First-principles data

formula  symmetry  system  functional  calculated band gap [eV]
rhombohedral Cu2TeCl6  R-3  -  DFT-HSE06  2.59
orthorhombic NbSiCl8  Immm  -  DFT-HSE06  2.13
monoclinic BaSi3P2S4  C2/c  -  DFT-HSE06  3.01
hexagonal NiSe  P63/mmc  no spin  DFT-r2SCAN  0.00